ZrIrCuIn [F4̄3m]; MACE-MPA-0 (machine-learned potential); lowest optical phonon at the zone centre (negative if imaginary) 78.61 cm⁻¹
NbMo4 [R-3m]; DFT (PBEsol); lowest optical phonon at the zone centre (negative if imaginary) 205.3 cm⁻¹
Mo₄Rh₃Pt [Cmm2]; PET-OMat-S (machine-learned potential); lowest optical phonon at the zone centre (negative if imaginary) 107.5 cm⁻¹
YZrB₄ [P6/mmm]; DFT (PBEsol); lowest optical phonon at the zone centre (negative if imaginary) 196.6 cm⁻¹; resistivity from phonons at 300 K (in the basal plane) 7.550 μΩ cm; electron-phonon coupling constant λ 0.259; electrons' mean free path at 300 K 16.33 nm
Sc₄ZrRh [P4/mmm]; DFT (PBEsol); lowest optical phonon at the zone centre (negative if imaginary) 71.73 cm⁻¹; resistivity from phonons at 300 K (in the basal plane) 58.78 μΩ cm; resistivity from phonons at 300 K (along c) 90.71 μΩ cm; electron-phonon coupling constant λ 0.485; electrons' mean free path at 300 K 2.628 nm
InBiS4 [P2/c]; MACE-MPA-0 (machine-learned potential); lowest optical phonon at the zone centre (negative if imaginary) -47.86 cm⁻¹
TaSiP [P4/nmm]; SG4; lowest optical phonon at the zone centre (negative if imaginary) 96.74 cm⁻¹
ordered W₀.₅Mo₀.₅Se₂ [Cm], at 4 GPa; HSE06+D3; lowest optical phonon at the zone centre (negative if imaginary) 109.0 cm⁻¹
Y2GaTe [R-3m]; PET-MAD-S 1.6 (machine-learned potential); lowest optical phonon at the zone centre (negative if imaginary) 103.2 cm⁻¹
ordered ZnS₀.₈Se₀.₂ [I4̄]; Stillinger-Weber (force field); lowest optical phonon at the zone centre (negative if imaginary) 116.6 cm⁻¹
TaSi₃CGe₃ [Pmm2]; DFT (r2SCAN); lowest optical phonon at the zone centre (negative if imaginary) 65.27 cm⁻¹
CrB-type YSi; DFT-LDA; lowest optical phonon at the zone centre (negative if imaginary) 153.0 cm⁻¹